First-principles data

r2SCAN meta-GGA gives a Cu_Mo center in MoN (molybdenum mononitride) in Pnma (chemical-potential range limited by precipitation of the pure elements or by vacancies forming spontaneously, without other compounds as competing phases) (remark: not checked against measurements; the perfect host can distort, which makes this less sure) a solution energy (Mo-rich, Cu from bulk Cu) of 2.05 eV and a solution energy (N-rich, Cu from bulk Cu) of 1.02 eV. DFT (PBEsol) gives the fcc Rh(111)/C (3.6 atoms/nm²)/fcc Rh(111) interface (sequence from the lowest layer up, close-packed rows parallel, top and bottom leads aligned) (remark: the same calculation in r2SCAN missed its lab check; an idealized interface) a work of separation (at the weakest cut) of 4.55 J/m². r2SCAN meta-GGA gives Ti substituting for Al at the Σ5 (310)[001] symmetric tilt grain boundary in CsCl-type RuAl (1.18 solute atoms per nm²) (remark: not checked against measurements; the solute's site lies off the boundary plane) a segregation energy from the same sort of site in bulk RuAl (negative if bound) (most stable site) of 0.12 eV. r²SCAN+rVV10 gives the reaction N2H4 → NHNH2* + H* (dissociative adsorption) on adsorbate-free Ru(0001) (in-plane supercell area 1.01 nm²) a H-N distance at the transition state (a bond that the reaction breaks) of 1.51 Å and a lower bound on the transition state's imaginary frequency of 1272 cm-1. r²SCAN-D4//ωB97X-D3(BJ) gives the gas-phase ion-pair formation e⁻ + TaF5(NMe3) → TaF4(NMe3)⁺ + F⁻ + e⁻ (remark: not checked against measurements) a thermochemical threshold energy at 0 K of 9.06 eV. r²SCAN with HSE06 band edges predicts that an Asᵢ center in HfZrO₄ (hafnium zirconate) in P1̄ (chemically ordered alloy) (remark: a lower state may be missing) has a highest stable charge of 5 e and a lowest stable charge of -3 e. r²SCAN on r²SCAN+rVV10 geometries predicts that the reaction Si-N + H2O → Si-OH + H-N of one molecule with one Si-N bond in Si₂N₂O in the amorphous state (one bond selected for low ETS, r = 1.79 Å, CN(attacked Si) = 4 N, CN(leaving N) = 3 Si, θ(Si–N–Si) = 93° and 156° relative to the bond) (remark: the same calculation in r2SCAN+rVV10 missed its lab check on reaction energies; a learned potential made the glass) has a reaction energy (from the free gas and the empty glass, negative if favourable) of -0.97 eV. B2GP-PLYP-D3(BJ)//ωB97X-D3(BJ) predicts that the electron-induced dipolar dissociation of gaseous CHFBr₂ into Br⁻ and CHFBr⁺ (remark: not checked against measurements) has a thermochemical threshold energy at 0 K of 7.75 eV. r2SCAN meta-GGA predicts that V_O defect in amorphous In-Zn oxide, In/Zn = 1/1 (number of atoms: 162, sample index: 4) (remark: a learned potential made the glass; not checked against measurements; the RPA puts such levels lower in energy) has a transition level below conduction band (+2/0, between each charge's most stable site) of -0.50 eV. PBE0-D3(BJ)//ωB97X-D3(BJ) predicts that gaseous GeClI2 (name: chlorodiiodogermyl radical) (remark: not checked against measurements) has a vertical ionization energy of 8.60 eV, an adiabatic ionization energy of 7.88 eV and an adiabatic electron affinity of 3.69 eV. r²SCAN+rVV10 predicts that a free-standing (110) film of 4 cation layers cut from rutile (P42/mnm) TiO2 (2×1 cell, with 2 × (O added as a peroxide) on each face per 38 Å² cell) (remark: not checked against measurements) has a surface energy (mean of both faces, relative to the crystal and free O2 at 0 K) of 1.57 J/m2, an energy change from the bare film (per O added as a peroxide, taking up O2, negative if favorable) of 0.879 eV, a magnitude of the difference between its faces' vacuum levels of 0.00 eV and a change in ionisation energy from the bare film (from the bulk band edge, mean of both faces) of 0.27 eV. PBEsol on HSE06 geometries predicts that a V_Si-S_Si pair in c-elemental silicon (charge +1, spin 1/2, about Cs symmetry, nucleus: Si with 4 Si at 2.34 to 2.38 Å, 5.91 Å from the atom with the most spin, mean of 2 alike) (remark: the isotropic part lacks core polarization) has an isotropic ²⁹Si hyperfine coupling a of -16.5 MHz and an axial ²⁹Si hyperfine coupling b (A∥ = a + 2b) of -3.53 MHz. ωB97X-D3(BJ) gives gaseous Au(OH) (name: hydroxogold) a zero-point energy of 0.333 eV. r²SCAN+rVV10 predicts that the reaction Hf(Me2amd)2* + 2 F* → Hf vacancy + HfF2(Me2amd)2(g) (Me2amd = N,N'-dimethylacetamidinate) at a top Hf atom (originally bonded to 5 F and 1 O) on non-crystalline HfO₂ with 6.7 F atoms per square nanometre (1.19 nm² slab cell) (remark: not checked against measurements; a state may be metastable; crowded by its periodic images; one patch of a glass that a learned potential made; the surface is metastable, as it has a lower form) has a desorption energy of the etch product of 4.65 eV. transition-state theory with Eckart tunneling on ωB97M-V//ωB97X-D3(BJ) predicts that the gas-phase ligand exchange InCp + Al(CH3)3 → In(CH3) + Al(CH3)2Cp (remark: not checked against measurements; a lower saddle may exist) has a log10 of the rate constant in cm³ molecule⁻¹ s⁻¹ (100 °C, high-pressure limit) of -27.0, a log10 of the rate constant in cm³ molecule⁻¹ s⁻¹ (200 °C, high-pressure limit) of -24.3, a log10 of the rate constant in cm³ molecule⁻¹ s⁻¹ (300 °C, high-pressure limit) of -22.5 and a log10 of the rate constant in cm³ molecule⁻¹ s⁻¹ (400 °C, high-pressure limit) of -21.2. r2SCAN meta-GGA predicts that a Cᵢ center in α-aluminum(III) oxide in R3̄c (spin-polarized, total moment 1 μB at charge state -1 and 0 μB at charge state -2) has a mass-weighted displacement ΔQ between the charge states (-1/-2) of 2.57 amu^½ Å and a largest displacement of an atom between the charge states (-1/-2) of 0.34 Å. r2SCAN meta-GGA gives NiAl (nickel monoaluminide) in Pm3̄m (biaxial tension, εxx = εyy, σzz = 0, z ⊥ (100)) (remark: past the first instability in r2SCAN) a volume change (at 8% biaxial strain) of 8.4 %, a volume change (at 10% biaxial strain) of 11.4 %, a volume change (at 12% biaxial strain) of 14.5 %, a volume change (at 14% biaxial strain) of 17.9 %, a volume change (at 16% biaxial strain) of 21.6 % and a volume change (at 18% biaxial strain) of 25.2 %. transition-state theory on optB88-vdW//r²SCAN+rVV10 predicts that the reaction O-H* + Ru(EtCp)2 → O-Ru(EtCp)* + EtCpH (Ru(EtCp)2 = bis(ethylcyclopentadienyl)ruthenium) at a full inhibitor layer of butanal (bound by butanal + H* → C4H9O*; 3.0 per nm²) on hydroxylated monoclinic ZrO2(-111), with 4.5 bridging OH per nm² (1.33 nm² cell, gas at 10 Pa) (remark: not checked against measurements; from a constrained structure, not a true saddle; the final products' energy is unknown; with estimated vibrations) has a log10 of the net rate per site in s⁻¹, ignoring competing reactions (150 °C) of -35.2, a log10 of the net rate per site in s⁻¹, ignoring competing reactions (250 °C) of -28.8 and a log10 of the net rate per site in s⁻¹, ignoring competing reactions (350 °C) of -24.5. HSE06 on r²SCAN+rVV10 geometries predicts that Ga₀.₇₅Sc₀.₂₅N, layered hexagonal, buckling suppressed by constraint, In dopant on 4.17% of cation sites (unstressed, disorder represented by a single Ga₃₄Sc₁₂In₂N₄₈ quasirandom cell) (remark: this method missed its lab check) has a calculated band gap (counting any defect levels) of 2.70 eV. transition-state theory on r²SCAN+rVV10 predicts that the reaction Si-O + HCl → Si-Cl + H-O of one molecule with one Si-O bond in organosilicate glass (SiCOH) with CH2 as a quarter of its bridges (modelled as Si32C16O48H32) (at one 1.62 Å bond picked as typical, with the attacked Si bonded to 3 O and 1 C, and the leaving O to 2 Si at an angle of 142° to the bond) (remark: not checked against measurements; the glass is a bond-switching model; may be several orders of magnitude too high; the highest of 2 saddles; rough, as the saddle's unstable mode wasn't resolved; the attacked bond doesn't fully break; a higher saddle may lie on the way; no tunnelling or back reaction) has a log10 of the rate constant in s⁻¹ (once the molecule is beside the bond, 25 °C) of -25.6 and a log10 of the rate per bond in s⁻¹ (in equilibrium with the gas at 1 bar, 25 °C) of -29.2. LAK predicts that Li2AuGe in F-43m (r2SCAN structure) has a mean Fermi velocity of 10.8 ×10⁵ m/s. transition-state theory on r²SCAN+rVV10 predicts that the reaction La-O-H* + HfCl4 → La-O-HfCl3* + HCl (next cycle's ligand exchange; following O-H* + LaCp3 → O-La(C5H5)2* + CpH and then O-La(C5H5)2* + H2O → O-La(C5H5)(OH)* + CpH and then O-La(C5H5)(OH)* + H2O → O-La(OH)2* + CpH; the grafted La is bonded to two O and two OH of the surface) on alpha-cristobalite SiO₂ (101) surface, single silanol coverage 4.9 /nm² (in-plane supercell area 1.63 nm²) (remark: this method missed its lab check on barriers; a higher saddle may lie on the way; a lower path may exist; other bonds change too; the products lie above the transition state; the reference surface relaxed to a lower form) has a log10 of the rate constant of crossing the barrier in s⁻¹ (from the adsorbed state, 100 °C) of -12.0, a log10 of the rate constant of crossing the barrier in s⁻¹ (from the adsorbed state, 200 °C) of -6.6, a log10 of the rate constant of crossing the barrier in s⁻¹ (from the adsorbed state, 300 °C) of -3.1 and a log10 of the rate constant of crossing the barrier in s⁻¹ (from the adsorbed state, 400 °C) of -0.7. r²SCAN-D4//PBE0-D3(BJ) gives the gas-phase reaction TeH(OH) → TeH + OH (remark: not checked against measurements; spin-orbit coupling is treated only roughly) a bond dissociation enthalpy at 298 K of 241.4 kJ/mol. r²SCAN+rVV10 predicts that a 3-atom Al cluster on Mo(110) (unreacted with the surface) (remark: this method missed its lab check) has an energy of the heaped or upright form less the flat-lying form of 2.07 eV.